With r2SCAN+rVV10, we obtain for Hf5Pt2Cu3In3Sn2 (No. 160) a net magnetic moment of 0.00 μB per atom.